First-principles data

PBE with spin-orbit coupling, by independent particles and with the shift to HSE06's gap, at long wavelengths run on HgU2O7 (C2/m), gap: HSE06, wavelength: 589, thickness: 500 finished: long-wavelength refractive index (IPA + SOC) = 2.67, static-limit birefringence Δn(0) at the independent-particle level (SOC included) = 0.136